Calculated properties

The point defect As(Ge) in GeSi₁₁ (R3) (1 in every 4 substituted) was studied in hybrid DFT (HSE06) (remark: doubtful: it includes the strain energy of another functional's geometry), where its substitution energy equals 0.6 eV. Within hybrid DFT (HSE06), P substituting for O (next to 2 Hf and 1 Nb) in HfNbO4 (P-421m) (1 in 16) (remark: doubtful: the run may have ended in a false, metastable or unconverged electronic or spin state) is found to have a substitution energy of 5.7 eV.